C11H8CdClN3S (P-1, #2) by r2SCAN+rVV10 → NN C–H separation 1.08 angstrom, NN C–N separation 1.17 angstrom, NN C–S separation 1.63 angstrom, NN Cd–N separation 2.30 angstrom, NN Cd–Cl separation 2.57 angstrom
AgCdScBr6 (P-31c, #163) by r2SCAN+rVV10 → cell volume per atom 28 Å3/atom
CeCm2O6 (P-3m1) by DFT-r2SCAN → Ce magnetic moment 0.05 μB, magnetic moment per Cm site 5.90 μB
CaAg2F12 (P-4m2) by r2SCAN+rVV10 → mass per unit volume 3.57 g/cm³
MgTiAgAu (F-43m) by DFT-r2SCAN → magnetization M 0.0 μ_B/atom
SrY5Ag6 (Cmmm, #65) by DFT-r2SCAN → cell volume per atom 25 Å3/atom
Zn3GaCr8S16 (R3m) by DFT-r2SCAN → magnetization M 0.9 μ_B/atom
CaIn6Sn (P4/mmm, #123) by DFT-r2SCAN → absorption cross section per particle volume (C_abs/V) for a small sphere immersed in water, 400 to 700 nm 6.6 μm²/μm³, absorption cross section per particle volume (C_abs/V) for a small sphere immersed in water, 700 to 1350 nm 1.5 μm²/μm³
TiMnFeSn (F-43m, #216) by DFT-r2SCAN → Ti 3d orbital occupancy per atom 3.0, occupied Ti 3d band center relative to the Fermi level -1.86 eV, Mn 3d orbital occupancy per atom 5.7, occupied Mn 3d band center relative to the Fermi level -3.05 eV, Fe 3d orbital occupancy per atom 6.8, occupied Fe 3d band center relative to the Fermi level -2.74 eV
TaRhIrAl (I-4m2, #119) by DFT-r2SCAN → Drude plasma energy ħΩ_p 3.08 eV, Fermi velocity vF (rms) 5.26 ×10⁵ m/s, ρ0λ product 29.5 ×10⁻¹⁶ Ω m², minimum unscreened plasma frequency 2.22 eV, ωp,max 4.31 eV, best-axis ρλ 16.4 ×10⁻¹⁶ Ω m²
CaHfRh (P4/nmm) by DFT-r2SCAN → Hf 5d orbital occupancy per atom 3.0, occupied Hf 5d band center relative to the Fermi level -2.40 eV, Rh 4d orbital occupancy per atom 8.5, occupied Rh 4d band center relative to the Fermi level -2.92 eV
AgCd2GaTe4 (I-42m, #121) by r2SCAN+rVV10 → unsigned quadrupole coupling constant (QCC) of Ga 0.680 MHz, highest NQR transition frequency for Ga 0.340 MHz, principal EFG component Vzz at the Te site 22.0 ×10²¹ V/m², Te quadrupolar asymmetry parameter ηQ 0.50
V5C2 (C2/c, #15) by DFT-r2SCAN → bulk resistivity times mean free path along the axis where the product is largest 36.6 ×10⁻¹⁶ Ω m²
NiTe (R3m, #160) by DFT-r2SCAN → ΔHf -0.2 eV/atom; vs measured: NiTe (P63/mmc): formation enthalpy = -38 kJ/mol (298 K)
Mg2CoNiGe2 (Ibam, #72) by DFT-r2SCAN → Fermi-level DOS projected onto Co 3d orbitals (per eV per Co atom) 0.75, Fermi-level DOS projected onto Ni 3d orbitals (per eV per Ni atom) 0.47, Fermi-level DOS projected onto Ge 4s orbitals (per eV per Ge atom) 0.039, Fermi-level DOS projected onto Ge 4p orbitals (per eV per Ge atom) 0.47
(H3O)AsF6 (P-1, #2) by r2SCAN+rVV10 → principal EFG component Vzz at the As site -0.44 ×10²¹ V/m², As quadrupolar asymmetry parameter ηQ 0.36, unsigned quadrupole coupling constant (QCC) of As 3.31 MHz, highest NQR transition frequency for As 1.69 MHz, principal EFG component Vzz at the O site -15.8 ×10²¹ V/m², O quadrupolar asymmetry parameter ηQ 0.01
C3H6N4O (P21/c, #14) by r2SCAN+rVV10 → principal EFG component Vzz at the O site -16.0 ×10²¹ V/m², O quadrupolar asymmetry parameter ηQ 0.99, unsigned quadrupole coupling constant (QCC) of O 9.88 MHz, highest NQR transition frequency for O 2.62 MHz
LaAgGa2 (Cmcm, #63) by DFT-r2SCAN → ΔHf -0.5 eV/atom
RhPd2AgIn4 (R-3m, #166) by DFT-r2SCAN → Drude plasma energy ħΩ_p 6.35 eV, Fermi velocity vF (rms) 8.17 ×10⁵ m/s, ρ0λ product 10.4 ×10⁻¹⁶ Ω m², minimum unscreened plasma frequency 5.53 eV, ωp,max 6.72 eV, best-axis ρλ 9.69 ×10⁻¹⁶ Ω m²
BaAuGe2 (Cmcm, #63) by DFT-r2SCAN → C44 17.5 GPa, C55 48.2 GPa, C66 9.4 GPa
MgMn5Ti(PO4)6 (P1, #1) by r2SCAN+U → density-of-states mass of conduction electrons 3.1 m_e, effective density of states at the conduction band edge at 300 K 1.4e+20 cm⁻³, energy offset of the next same-spin conduction band 0.64 eV, spin splitting between the conduction band edges 1.72 eV, hole effective mass 30 m_e, hole density-of-states effective mass 12 m_e
Ag6Zn6Sn (Immm, #71) by DFT-r2SCAN → average Ag Bader charge -0.18 e, average Zn Bader charge 0.14 e, average Sn Bader charge 0.26 e
Ir3Ga (Imm2, #44) by DFT-r2SCAN → bulk resistivity times mean free path along the axis where the product is largest 15.2 ×10⁻¹⁶ Ω m²
MgHfPdPt (F-43m, #216) by DFT-r2SCAN → absorption cross section per particle volume (C_abs/V) for a small sphere immersed in water, 400 to 700 nm 29 μm²/μm³, absorption cross section per particle volume (C_abs/V) for a small sphere immersed in water, 700 to 1350 nm 4.3 μm²/μm³